Relaxed structures from a DFT study of these cases:
- a Ga dangling bond (backed by three N) with Ge in place of the Ga near the interface of SiO2 on the polar faces of GaN
- a Ga dangling bond (backed by three N) near the interface of SiO2 on the polar faces of GaN

They can include metastable forms and reference structures, such as a clean host or a free molecule. Learned potentials proposed many of the starting structures, and made any amorphous part.

A periodic cell (Ga78GeH5N75O73Si33, charge +1, net moment 1 μB), relaxed in r2SCAN:
265
Lattice="11.4786 0 0 -0.4415 11.4701 0 0.483 -0.349 25.1699" pbc="T T T"
N 2.302 8.861 0.437
N 8.459 7.215 0.511
N 4.592 11.128 0.606
N 9.38 4.195 0.708
N 3.221 5.747 0.725
N 0.117 6.494 0.722
N 5.41 8.024 0.691
N 1.889 0.475 0.848
N 6.248 4.894 0.75
N 10.71 9.577 0.828
N 7.72 10.366 0.846
N 10.313 1.2 0.911
N 7.196 1.938 0.902
N 1.009 3.481 0.855
N 4.11 2.736 0.973
Ga 4.071 9.361 1.214
Ga 3.718 0.896 1.349
Ga 8.013 5.446 1.266
Ga 1.879 7.077 1.264
Ga 10.252 7.748 1.252
Ga 7.198 8.56 1.322
Ga 1.03 10.103 1.314
Ga 6.757 0.125 1.382
Ga 8.977 2.444 1.437
Ga 2.762 4.009 1.439
Ga 11.121 4.753 1.362
Ga 4.997 6.216 1.372
Ga 0.563 1.715 1.499
Ga 5.88 3.2 1.526
Ga 9.453 10.901 1.492
N 10.251 7.787 3.249
N 4.091 9.329 3.224
N 6.752 0.131 3.349
N 3.678 0.901 3.337
N 11.146 4.735 3.327
N 8.059 5.507 3.263
N 4.986 6.267 3.319
N 1.897 7.058 3.255
N 7.19 8.547 3.282
N 1.022 10.082 3.283
N 0.584 1.688 3.425
N 8.952 2.448 3.396
N 5.869 3.202 3.445
N 2.766 3.989 3.378
N 9.418 10.856 3.421
Ga 3.215 5.784 3.944
Ga 0.119 6.535 3.9
Ga 8.507 7.272 3.934
Ga 5.414 8.062 3.918
Ga 2.348 8.828 3.927
Ga 10.743 9.551 3.944
Ga 1.912 0.387 3.962
Ga 10.288 1.18 4.022
Ga 7.192 1.91 4.008
Ga 4.084 2.689 3.998
Ga 0.998 3.485 3.994
Ga 9.375 4.251 3.962
Ga 6.316 5.009 3.978
Ga 7.636 10.325 3.967
Ga 4.544 11.09 3.956
N 1.898 0.388 5.928
N 0.998 3.469 5.937
N 9.375 4.252 5.923
N 6.307 5.01 5.936
N 3.231 5.772 5.901
N 0.129 6.53 5.885
N 8.508 7.284 5.906
N 5.428 8.057 5.901
N 2.352 8.835 5.9
N 10.751 9.565 5.906
N 7.639 10.33 5.931
N 4.548 11.097 5.931
N 10.29 1.17 5.978
N 7.178 1.922 5.953
N 4.081 2.699 5.96
Ga 8.944 2.458 6.536
Ga 5.863 3.222 6.549
Ga 2.754 4.001 6.536
Ga 11.15 4.741 6.527
Ga 1.907 7.047 6.501
Ga 10.272 7.799 6.534
Ga 9.417 10.825 6.544
Ga 6.759 0.133 6.565
Ga 3.655 0.897 6.553
Ga 0.597 1.676 6.561
Ga 8.058 5.517 6.589
Ga 4.987 6.281 6.565
Ga 7.191 8.554 6.566
Ga 4.115 9.317 6.568
Ga 1.018 10.087 6.574
N 1.934 7.047 8.443
N 6.77 0.14 8.53
N 3.65 0.907 8.522
N 0.616 1.673 8.537
N 8.929 2.456 8.472
N 5.847 3.23 8.512
N 2.726 4.011 8.496
N 11.151 4.719 8.488
N 4.99 6.274 8.547
N 10.268 7.802 8.497
N 7.201 8.559 8.54
N 9.441 10.817 8.503
N 8.041 5.511 8.564
N 4.131 9.318 8.553
N 1.023 10.096 8.564
Ga 10.275 1.176 9.02
Ga 4.056 2.73 9.036
Ga 0.161 6.529 9.005
Ga 7.173 1.947 9.125
Ga 0.986 3.463 9.149
Ga 9.379 4.221 9.129
Ga 3.216 5.772 9.145
Ga 2.343 8.8 9.144
Ga 4.555 11.131 9.124
Ga 1.914 0.397 9.234
Ga 6.274 4.987 9.232
Ga 8.516 7.29 9.197
Ga 5.465 8.033 9.203
Ga 10.751 9.548 9.206
Ga 7.68 10.343 9.167
N 10.255 1.2 10.902
N 0.232 6.531 10.875
N 3.963 2.787 10.958
N 7.13 1.961 11.079
N 9.383 4.205 11.073
N 3.219 5.716 11.118
N 2.386 8.784 11.102
N 7.747 10.371 11.121
N 4.543 11.157 11.113
N 8.513 7.276 11.18
N 5.483 8.046 11.231
N 1.947 0.407 11.305
N 0.962 3.448 11.273
N 6.225 4.956 11.251
N 10.796 9.495 11.254
Ga 4.136 9.346 11.495
Ga 11.106 4.868 11.627
Ga 6.812 0.163 11.705
Ga 8.931 2.42 11.672
Ga 5.752 3.128 11.738
Ga 10.348 7.609 11.679
Ga 9.541 10.913 11.682
Ga 3.76 1.032 11.767
Ga 0.442 1.538 11.759
Ge 2.749 3.996 11.78
Ga 8.033 5.455 11.763
Ga 1.882 7.013 11.805
Ga 7.275 8.622 11.896
Ga 1.1 10.026 11.926
Ga 4.954 6.273 11.971
O 10.627 6.052 13.068
O 10.984 0.349 13.196
O 4.881 2.047 13.178
H 1.698 6.888 13.309
O 6.646 -0.128 13.448
O 8.938 1.987 13.43
O 8.173 5.308 13.55
O 7.359 8.945 13.688
O 1.443 9.748 13.669
O 4.8 6.338 13.781
Si 9.824 0.931 14.262
Si 9.589 5.584 14.25
Si 7.06 10.373 14.408
O 8.509 11.108 14.723
Si 4.934 2.441 14.789
O 6.044 3.639 14.853
O 3.188 8.086 14.862
Si 2.382 9.489 14.941
O 3.532 10.65 14.935
O 10.114 4.244 14.956
Si 3.917 6.664 15.101
O 3.451 2.96 15.18
O 2.766 5.497 15.234
O 9.61 6.834 15.272
O 10.569 1.681 15.48
O 5.36 1.224 15.743
O 0.952 3.516 15.667
O 6.09 10.281 15.714
Si 10.867 3.211 15.943
Si 2.463 4.044 15.883
O 7.358 5.838 16.014
Si 4.707 11.094 15.976
Si 6.771 4.309 16.152
O 1.545 9.535 16.305
Si 8.503 6.946 16.437
O 4.747 6.751 16.523
O 8.171 8.524 16.645
O 7.896 3.285 16.683
O 10.502 9.85 16.836
O 5.615 4.427 17.286
O 10.331 3.359 17.477
O 2.667 4.126 17.457
Si 0.49 9.573 17.506
Si 9.022 9.643 17.477
O 4.195 10.795 17.474
O 8.123 10.976 17.66
Si 5.255 5.916 17.849
O 9.103 6.464 17.858
Si 8.796 3.197 18.044
O 0.514 8.149 18.296
O 0.904 10.781 18.522
O 6.588 6.43 18.663
O 8.547 1.812 18.816
Si 2.74 4.847 18.891
O 4.057 5.799 18.918
Si 4.862 -0.204 19.013
Si 8.001 0.301 18.976
O 9.37 9.183 18.997
O 6.41 0.237 19.11
O 8.323 4.358 19.078
Si 8.119 5.969 19.055
O 1.443 5.775 19.159
O 3.987 1.137 19.276
Si 0.983 7.272 19.581
O 2.877 3.623 19.91
O 4.014 10.02 19.991
Si 1.186 -0.164 20.058
O 2.268 8.003 20.231
O 1.646 1.37 20.294
Si 3.12 2.077 20.282
Si 9.422 10.091 20.349
O 8.136 11.063 20.322
O 8.586 6.616 20.449
O 10.682 11.092 20.471
O 11.225 7.107 20.637
Si 2.861 9.341 20.927
O 1.661 10.418 21.043
Si 9.765 7.351 21.288
O 9.477 8.938 21.466
O 3.962 2.201 21.654
O 5.339 0.041 22.327
O 3.245 8.91 22.454
Si 4.833 1.486 22.796
O 9.658 6.747 22.814
O 5.728 8.965 23.412
O 4.918 4.467 23.515
O 11.066 4.591 23.547
O 1.116 7.656 23.514
O 6.055 2.24 23.563
O 9.774 2.23 23.627
O 8.367 4.423 23.642
O 2.326 5.046 23.567
O 1.12 1.193 23.733
O 6.973 6.564 23.655
O 7.79 -0.244 23.804
O 4.277 6.911 23.806
O 8.323 8.636 23.83
Si 2.294 8.702 23.77
Ga 5.601 10.708 23.77
O 9.916 10.653 23.827
O 3.7 1.055 23.948
Ga 0.762 5.904 23.925
Si 8.53 7.049 23.935
O 1.664 10.208 23.867
Si 9.794 3.771 24.049
Ga 6.606 4.006 23.963
Ga 10.856 0.895 24.1
Si 3.777 5.384 24.094
Si 5.736 7.562 24.087
Si 8.447 10.171 24.241
Si 2.318 0.288 24.254
H 7.652 1.559 25.045
H 1.503 3.081 25.001
H 11.136 9.347 24.981
H 4.669 2.411 25.126

A periodic cell (Ga78GeH5N75O73Si33), relaxed in r2SCAN:
265
Lattice="11.4786 0 0 -0.4415 11.4701 0 0.483 -0.349 25.1699" pbc="T T T"
N 2.297 8.861 0.434
N 8.453 7.214 0.509
N 4.587 11.126 0.603
N 9.374 4.194 0.7
N 6.243 4.893 0.744
N 3.216 5.745 0.717
N 0.111 6.493 0.716
N 5.405 8.023 0.688
N 1.883 0.474 0.843
N 1.003 3.48 0.848
N 10.704 9.575 0.825
N 7.714 10.366 0.842
N 10.307 1.199 0.906
N 7.191 1.937 0.897
N 4.104 2.734 0.965
Ga 4.066 9.36 1.218
Ga 8.008 5.444 1.268
Ga 1.874 7.074 1.265
Ga 10.247 7.747 1.255
Ga 7.192 8.559 1.326
Ga 1.024 10.102 1.317
Ga 6.751 0.124 1.386
Ga 3.712 0.894 1.352
Ga 8.971 2.443 1.438
Ga 2.756 4.007 1.437
Ga 11.116 4.751 1.362
Ga 4.992 6.214 1.372
Ga 0.558 1.714 1.5
Ga 5.874 3.198 1.525
Ga 9.448 10.9 1.494
N 1.891 7.056 3.248
N 10.244 7.785 3.244
N 4.085 9.327 3.22
N 6.745 0.129 3.346
N 3.672 0.899 3.331
N 11.14 4.732 3.319
N 8.053 5.504 3.258
N 4.98 6.265 3.313
N 7.183 8.545 3.279
N 1.016 10.08 3.28
N 0.577 1.686 3.42
N 8.946 2.446 3.39
N 5.862 3.2 3.438
N 2.76 3.986 3.369
N 9.411 10.854 3.417
Ga 3.209 5.78 3.947
Ga 0.113 6.531 3.905
Ga 8.5 7.269 3.937
Ga 5.407 8.058 3.923
Ga 2.342 8.824 3.931
Ga 10.736 9.549 3.947
Ga 1.906 0.385 3.967
Ga 10.283 1.178 4.027
Ga 7.184 1.909 4.012
Ga 4.077 2.688 4.002
Ga 0.992 3.483 3.997
Ga 9.369 4.249 3.965
Ga 6.309 5.006 3.983
Ga 7.629 10.324 3.972
Ga 4.537 11.088 3.961
N 1.891 0.385 5.922
N 7.169 1.92 5.948
N 0.992 3.466 5.928
N 9.368 4.249 5.917
N 6.299 5.006 5.931
N 3.224 5.767 5.893
N 0.123 6.526 5.879
N 8.501 7.281 5.901
N 5.42 8.053 5.897
N 2.345 8.831 5.894
N 10.743 9.561 5.901
N 7.631 10.327 5.928
N 4.54 11.094 5.926
N 10.283 1.168 5.973
N 4.073 2.697 5.952
Ga 8.935 2.456 6.54
Ga 11.145 4.734 6.535
Ga 1.903 7.04 6.508
Ga 10.267 7.794 6.537
Ga 9.411 10.823 6.548
Ga 6.751 0.132 6.57
Ga 3.647 0.898 6.561
Ga 0.592 1.678 6.571
Ga 5.851 3.22 6.559
Ga 2.746 3.998 6.553
Ga 8.05 5.512 6.593
Ga 4.977 6.275 6.576
Ga 7.183 8.55 6.571
Ga 4.107 9.315 6.573
Ga 1.012 10.084 6.577
N 1.929 7.04 8.438
N 6.762 0.137 8.528
N 3.641 0.905 8.515
N 0.608 1.671 8.53
N 8.919 2.453 8.469
N 5.838 3.227 8.509
N 2.716 4.009 8.489
N 11.144 4.713 8.48
N 4.981 6.269 8.543
N 10.26 7.798 8.492
N 7.194 8.556 8.538
N 4.124 9.315 8.548
N 9.433 10.812 8.5
N 8.033 5.507 8.559
N 1.015 10.089 8.556
Ga 10.269 1.175 9.02
Ga 0.157 6.52 9.002
Ga 7.161 1.947 9.132
Ga 4.039 2.736 9.076
Ga 9.375 4.219 9.132
Ga 2.334 8.79 9.145
Ga 4.543 11.132 9.128
Ga 1.905 0.395 9.231
Ga 0.989 3.463 9.201
Ga 6.263 4.983 9.238
Ga 3.207 5.756 9.191
Ga 8.51 7.284 9.2
Ga 5.456 8.025 9.207
Ga 10.745 9.542 9.208
Ga 7.672 10.34 9.171
N 10.238 1.189 10.899
N 0.223 6.523 10.868
N 3.957 2.786 10.965
N 7.123 1.957 11.081
N 9.364 4.204 11.072
N 3.212 5.722 11.12
N 2.375 8.79 11.096
N 7.739 10.367 11.12
N 4.532 11.153 11.111
N 0.935 3.44 11.23
N 6.218 4.955 11.25
N 8.508 7.27 11.178
N 5.481 8.047 11.229
N 10.79 9.486 11.25
N 1.929 0.402 11.289
Ga 4.127 9.342 11.486
Ga 11.113 4.843 11.609
Ga 6.797 0.161 11.705
Ga 3.744 1.052 11.741
Ga 0.44 1.574 11.716
Ga 8.921 2.416 11.669
Ga 5.717 3.122 11.721
Ga 10.348 7.596 11.671
Ga 9.538 10.909 11.681
Ga 8.019 5.448 11.766
Ga 1.891 6.992 11.789
Ga 7.269 8.616 11.891
Ga 1.095 10.029 11.919
Ga 4.915 6.261 11.957
Ge 2.742 3.991 12.068
O 10.631 6.039 13.058
O 10.963 0.328 13.191
O 4.899 2.026 13.196
H 1.67 6.939 13.297
O 6.645 -0.162 13.446
O 8.932 1.985 13.432
O 8.175 5.308 13.557
O 7.398 8.934 13.687
O 1.458 9.768 13.668
O 4.822 6.374 13.782
Si 9.598 5.578 14.241
Si 9.822 0.925 14.255
Si 7.072 10.356 14.405
O 8.5 11.115 14.749
Si 4.955 2.424 14.796
O 6.056 3.635 14.863
O 3.18 8.084 14.884
Si 2.388 9.493 14.938
O 10.122 4.244 14.962
O 3.542 10.649 14.952
Si 3.936 6.67 15.101
O 3.491 2.923 15.269
O 2.807 5.489 15.265
O 9.623 6.828 15.271
O 10.578 1.677 15.471
O 5.412 1.207 15.747
O 0.97 3.509 15.663
O 6.1 10.247 15.714
Si 10.885 3.206 15.931
Si 2.485 4.031 15.889
O 7.37 5.837 16.027
Si 4.732 11.083 15.974
Si 6.777 4.308 16.155
O 1.545 9.547 16.305
Si 8.518 6.942 16.433
O 4.774 6.77 16.525
O 8.184 8.521 16.649
O 7.903 3.286 16.694
O 10.505 9.863 16.846
O 5.624 4.433 17.294
O 10.348 3.352 17.471
O 2.639 4.128 17.473
Si 0.496 9.581 17.505
Si 9.024 9.646 17.479
O 4.224 10.793 17.482
O 8.117 10.974 17.671
Si 5.267 5.926 17.845
O 9.116 6.469 17.86
Si 8.815 3.199 18.041
O 0.518 8.157 18.3
O 0.913 10.785 18.526
O 6.599 6.429 18.674
O 8.568 1.816 18.822
Si 2.746 4.858 18.893
O 4.062 5.812 18.91
Si 4.875 -0.195 19.014
Si 8.01 0.31 18.983
O 9.375 9.189 19.002
O 6.419 0.258 19.132
O 8.348 4.36 19.082
Si 8.132 5.969 19.053
O 1.454 5.788 19.184
O 3.989 1.141 19.273
Si 0.988 7.285 19.587
O 2.899 3.639 19.922
O 4.027 10.03 19.998
Si 1.195 -0.15 20.057
O 2.267 8.028 20.238
O 1.645 1.389 20.281
Si 3.125 2.087 20.276
O 8.148 11.072 20.33
Si 9.431 10.096 20.352
O 8.595 6.619 20.45
O 10.694 11.094 20.476
O 11.23 7.119 20.644
Si 2.871 9.361 20.934
O 1.681 10.45 21.049
Si 9.769 7.356 21.292
O 9.481 8.944 21.47
O 3.961 2.195 21.654
O 5.34 0.036 22.329
O 3.247 8.922 22.46
Si 4.83 1.48 22.796
O 9.658 6.75 22.817
O 5.73 8.963 23.407
O 4.915 4.468 23.507
O 11.061 4.592 23.539
O 1.118 7.653 23.505
O 6.05 2.238 23.56
O 9.775 2.231 23.616
O 8.361 4.417 23.63
O 2.324 5.047 23.558
O 1.116 1.191 23.724
O 6.972 6.565 23.652
O 7.785 -0.245 23.798
O 4.276 6.91 23.799
O 8.321 8.638 23.825
Si 2.29 8.704 23.773
Ga 5.596 10.703 23.777
O 9.909 10.655 23.82
O 3.694 1.048 23.942
Ga 0.758 5.903 23.925
Si 8.527 7.052 23.937
O 1.65 10.206 23.864
Si 9.789 3.77 24.045
Ga 6.602 4.004 23.963
Ga 10.852 0.896 24.101
Si 3.774 5.384 24.09
Si 5.734 7.561 24.086
Si 8.443 10.172 24.24
Si 2.311 0.285 24.252
H 7.646 1.555 25.04
H 1.496 3.078 24.994
H 11.131 9.346 24.978
H 4.663 2.408 25.12

A periodic cell (Ga78GeH5N75O73Si33, charge -1, net moment 1 μB), relaxed in r2SCAN:
265
Lattice="11.4786 0 0 -0.4415 11.4701 0 0.483 -0.349 25.1699" pbc="T T T"
N 2.311 8.88 0.422
N 8.468 7.234 0.506
N 4.606 11.149 0.593
N 9.392 4.212 0.689
N 6.261 4.912 0.731
N 3.234 5.765 0.709
N 0.126 6.51 0.711
N 5.422 8.047 0.679
N 1.902 0.494 0.836
N 1.023 3.5 0.839
N 10.722 9.596 0.816
N 7.733 10.389 0.833
N 10.327 1.218 0.894
N 7.212 1.956 0.884
N 4.127 2.754 0.954
Ga 4.083 9.382 1.213
Ga 3.732 0.916 1.349
Ga 8.027 5.462 1.267
Ga 1.89 7.094 1.26
Ga 10.266 7.769 1.255
Ga 7.21 8.583 1.326
Ga 1.041 10.122 1.316
Ga 6.771 0.147 1.385
Ga 8.992 2.462 1.434
Ga 2.778 4.026 1.431
Ga 11.134 4.769 1.361
Ga 5.012 6.235 1.365
Ga 0.576 1.735 1.495
Ga 5.897 3.218 1.519
Ga 9.467 10.92 1.491
N 8.08 5.525 3.25
N 1.917 7.08 3.235
N 10.269 7.809 3.238
N 4.111 9.35 3.208
N 6.774 0.153 3.34
N 3.699 0.921 3.32
N 11.164 4.754 3.313
N 5.01 6.287 3.301
N 7.211 8.569 3.273
N 1.04 10.102 3.271
N 0.602 1.709 3.408
N 8.974 2.467 3.379
N 5.895 3.221 3.427
N 2.788 4.009 3.359
N 9.438 10.878 3.409
Ga 3.238 5.806 3.939
Ga 0.14 6.555 3.901
Ga 8.527 7.29 3.938
Ga 5.435 8.081 3.921
Ga 2.368 8.848 3.927
Ga 1.932 0.41 3.965
Ga 10.31 1.201 4.029
Ga 7.218 1.932 4.016
Ga 4.11 2.71 3.995
Ga 1.02 3.504 3.995
Ga 9.395 4.267 3.97
Ga 6.338 5.028 3.983
Ga 10.761 9.574 3.952
Ga 7.659 10.347 3.978
Ga 4.565 11.111 3.959
N 1.922 0.413 5.908
N 7.215 1.944 5.947
N 4.117 2.72 5.933
N 1.027 3.492 5.918
N 9.399 4.264 5.915
N 6.337 5.029 5.925
N 3.261 5.8 5.875
N 0.156 6.554 5.863
N 8.533 7.3 5.895
N 5.457 8.079 5.885
N 2.379 8.858 5.881
N 10.773 9.591 5.898
N 7.67 10.351 5.926
N 4.576 11.119 5.915
N 10.319 1.192 5.965
Ga 2.79 4.026 6.532
Ga 11.177 4.764 6.53
Ga 1.936 7.068 6.504
Ga 10.299 7.82 6.537
Ga 6.788 0.157 6.573
Ga 3.679 0.924 6.555
Ga 0.624 1.702 6.582
Ga 8.982 2.47 6.571
Ga 5.894 3.241 6.564
Ga 8.088 5.532 6.604
Ga 5.016 6.301 6.572
Ga 7.22 8.574 6.575
Ga 4.142 9.339 6.57
Ga 1.046 10.112 6.578
Ga 9.448 10.859 6.572
N 2.783 4.045 8.449
N 1.965 7.07 8.427
N 6.804 0.163 8.517
N 3.677 0.935 8.492
N 0.654 1.707 8.523
N 8.982 2.459 8.498
N 5.895 3.247 8.506
N 11.177 4.751 8.46
N 5.032 6.298 8.53
N 10.294 7.824 8.479
N 7.236 8.579 8.534
N 4.166 9.339 8.533
N 1.055 10.119 8.539
N 9.475 10.855 8.515
N 8.079 5.524 8.566
Ga 0.192 6.551 9.004
Ga 10.349 1.202 9.122
Ga 4.085 2.761 9.061
Ga 2.373 8.824 9.143
Ga 4.579 11.164 9.113
Ga 7.215 1.963 9.153
Ga 1.05 3.514 9.165
Ga 9.426 4.231 9.154
Ga 6.304 5.007 9.243
Ga 3.253 5.787 9.174
Ga 8.55 7.307 9.205
Ga 5.496 8.053 9.212
Ga 10.784 9.571 9.207
Ga 7.711 10.367 9.183
Ga 1.94 0.429 9.251
N 4.012 2.813 10.943
N 0.255 6.57 10.87
N 10.371 1.205 11.011
N 7.18 1.969 11.098
N 1.048 3.574 11.109
N 9.42 4.202 11.095
N 3.271 5.773 11.089
N 2.423 8.823 11.09
N 7.763 10.383 11.117
N 4.575 11.19 11.068
N 8.547 7.287 11.184
N 5.519 8.074 11.23
N 10.827 9.503 11.199
N 1.98 0.422 11.265
N 6.259 4.979 11.253
Ga 4.176 9.388 11.479
Ga 11.179 4.872 11.602
Ga 6.829 0.173 11.725
Ga 3.772 1.072 11.718
Ga 9.003 2.394 11.729
Ga 5.761 3.133 11.709
Ga 10.387 7.641 11.661
Ga 9.564 10.901 11.727
Ga 8.069 5.455 11.762
Ga 1.939 7.026 11.772
Ga 0.588 1.754 11.903
Ga 7.304 8.641 11.903
Ga 1.11 10.067 11.888
Ge 2.78 4.04 12.02
Ga 4.947 6.291 11.958
O 10.677 6.017 13.08
O 4.914 1.998 13.173
H 1.74 6.904 13.277
O 10.589 -0.178 13.419
O 8.82 1.834 13.45
O 6.048 11.121 13.402
O 8.198 5.299 13.554
O 1.38 9.649 13.63
O 7.428 8.905 13.714
O 4.774 6.407 13.787
Si 9.629 5.533 14.237
Si 9.634 0.753 14.342
Si 6.924 10.266 14.453
Si 4.933 2.369 14.774
O 6.031 3.583 14.866
O 10.106 4.17 14.943
Si 2.273 9.444 14.933
O 3.103 8.053 14.983
O 3.371 10.652 14.964
O 8.151 11.174 15.035
Si 3.881 6.639 15.114
O 3.472 2.867 15.255
O 2.774 5.43 15.264
O 9.627 6.756 15.305
O 10.501 1.576 15.457
O 5.378 1.129 15.708
O 0.94 3.413 15.67
O 5.87 10.06 15.686
Si 10.847 3.096 15.895
Si 2.449 3.962 15.87
O 7.343 5.77 16.034
Si 4.598 11.024 15.959
Si 6.75 4.244 16.16
O 1.398 9.524 16.279
Si 8.491 6.876 16.432
O 4.734 6.699 16.54
O 8.114 8.447 16.643
O 7.867 3.215 16.698
O 10.38 9.875 16.877
O 5.598 4.363 17.303
O 10.318 3.262 17.448
O 2.616 4.062 17.461
Si 0.384 9.587 17.5
Si 8.899 9.6 17.483
O 4.121 10.795 17.489
O 7.937 10.879 17.715
Si 5.231 5.853 17.852
O 9.08 6.422 17.872
Si 8.793 3.124 18.032
O 0.43 8.173 18.316
O 0.832 10.794 18.511
O 6.562 6.349 18.694
O 8.529 1.746 18.826
Si 2.683 4.815 18.868
O 4.025 5.733 18.921
Si 4.778 -0.183 19.01
Si 7.905 0.267 19.012
O 9.262 9.136 19.005
O 8.339 4.294 19.077
O 1.401 5.779 19.105
Si 8.104 5.902 19.058
O 6.314 0.283 19.171
O 3.884 1.15 19.254
Si 0.941 7.264 19.557
O 2.758 3.616 19.934
O 3.931 10.047 19.999
Si 1.105 -0.188 20.055
O 2.241 7.976 20.207
O 1.579 1.335 20.346
Si 3.039 2.074 20.289
Si 9.34 10.056 20.343
O 8.044 11.018 20.357
O 10.592 11.074 20.442
O 8.572 6.55 20.459
O 11.205 7.078 20.639
Si 2.795 9.325 20.913
O 1.552 10.353 21.031
Si 9.742 7.318 21.281
O 9.443 8.903 21.458
O 3.933 2.196 21.633
O 5.332 0.05 22.322
O 3.217 8.904 22.431
Si 4.825 1.5 22.774
O 9.654 6.745 22.82
O 5.726 8.985 23.395
O 6.055 2.26 23.52
O 4.923 4.486 23.497
O 11.075 4.605 23.528
O 2.335 5.078 23.55
O 1.102 7.679 23.517
O 9.793 2.245 23.604
O 8.371 4.421 23.618
O 6.98 6.585 23.648
O 1.129 1.207 23.716
O 7.797 -0.229 23.782
O 4.29 6.931 23.793
Si 2.289 8.718 23.768
O 8.327 8.656 23.823
Ga 5.606 10.728 23.768
O 9.921 10.671 23.803
O 3.703 1.082 23.937
Ga 0.764 5.922 23.924
Si 8.535 7.071 23.94
O 1.678 10.232 23.851
Si 9.802 3.785 24.037
Ga 6.611 4.019 23.953
Ga 10.867 0.91 24.095
Si 3.786 5.406 24.084
Si 5.745 7.586 24.08
Si 2.327 0.308 24.25
Si 8.456 10.192 24.233
H 7.672 1.573 25.028
H 1.514 3.1 24.985
H 11.149 9.363 24.969
H 4.683 2.425 25.109
